DFT results

Crystal, Symmetry, Case, Theory, Remark, Result, experiment
Tl3Ge, P63/mmc, on the lattice of Tl3Pb, GGA-PBE, doubtful, "near-Fermi-level density of states (DOS, window half-width ≈ 0.2 eV) 0.610 states/eV per atom", -
HfCrTiN3, "P3m1, No. 156", -, GGA-PBE, not the ground state, "near-Fermi-level density of states (DOS, window half-width ≈ 0.2 eV) 0.371 states/eV per atom; spin polarisation in the vicinity of the Fermi level 1.67 %; largest on-site spin moment 2.067 Bohr magnetons", -
Mg3Se2S, "Imm2, No. 44", -, GGA-PBE, -, conduction-band effective mass 0.21 m0, -
LaNiGa2, "Cmmm, No. 65", -, GGA-PBEsol, -, "near-Fermi-level density of states (DOS, window half-width ≈ 0.2 eV) 0.727 states/eV per atom", -
BiRuO3, "Pm-3m, No. 221", -, GGA-PBEsol, -, unit-cell edge length a 3.922 angstrom; D_calc 9.852 g/cc; average nearest-neighbor distance ⟨dNN⟩ 2.124 angstrom, -
NaMnAlF6, "P321, No. 150", -, PBE+U, -, ΔEf -3.4 eV atom⁻¹, -
cubic strontium titanium trioxide, "Pm-3m, No. 221", -, GW (G₀W₀@LDA), -, calculated electronic band gap 3.5 eV, band gap = 3.2 eV (cubic perovskite)
defect chalcopyrite cadmium selenogallate, "I-4, No. 82", biaxially strained by +1.5% in the (001) plane, PET-OMAD-S (machine-learned potential), -, energy difference ΔE with respect to the unstrained lattice 1.422 meV per atom; average of the two in-plane principal stresses (tension taken as positive) 0.587 GPa, -
Sm2Fe9Co6Al2, R-3m, -, GGA-PBE, -, ΔEf -0.1 eV atom⁻¹, -
Zn2InAl3O8, "R-3m, No. 166", at 8 GPa, PET-MAD-S 1.6 (machine-learned potential), -, cell volume per atom 10 A^3/atom, -
hexagonal molybdenum monophosphide, -, -, vdW-DF-C09, -, "near-Fermi-level density of states (DOS, window half-width ≈ 0.2 eV) 0.384 states/eV per atom; mean magnitude of the group velocity on the Fermi surface 6.293 10⁵ m/s", -
Ge3ZrO8, "I-42m, No. 121", -, GGA-PBEsol, -, ΔEf -2.1 eV atom⁻¹, -